## TiSnSe2Te2 [C2/m, #12]
PBEsol results
mean distance from the Ti site to its 6 nearest neighbours: 2.626 Å

## TiNbSe4 [P2/m]
r²SCAN+D3(BJ) results
mean distance from the Ti site to its 6 nearest neighbours: 2.554 Å

## SnTi2Se6 [C2/m, #12]
rVV10 results
mean distance from the Ti site to its 6 nearest neighbours: 2.607 Å

## Ge3TiO8 [P2/m]
r2SCAN results
mean distance from the Ti site to its 6 nearest neighbours: 1.950 Å

## Ti3S5Se [Cm]
r²SCAN+rVV10 results
mean distance from the Ti site to its 6 nearest neighbours: 2.441 Å

## TiSn3S6Se2 [C2/m]
r2SCAN results
mean distance from the Ti site to its 6 nearest neighbours: 2.513 Å

## Mg2TiO4 [C2/m, #12]
r2SCAN results
mean distance from the Ti site to its 6 nearest neighbours: 1.994 Å